First-principles data

compound & symmetry & functional & E_form [eV atom⁻¹] \\
\hline
TiNbCo4 & Pmma, no. 51 & DFT-PBEsol & -0.2 \\